{"compound": "α-cristobalite SiO2(101) with a surface NH2 density of 4.9 nm⁻²", "system": "band of the antisymmetric N-H stretch of NH2 bonded to Si (2 modes per cell) at the reacting site after the step N-H* + HfCl4 → N-HfCl3* + HCl, 1.6 nm² surface cell", "method": "GGA-PBEsol", "remark": "not checked against measurements; one of several forms of this termination; the product may have lower forms; rough, from few k-points", "per-cell infrared absorption intensity summed over x and y in the surface plane [km/mol]": 120}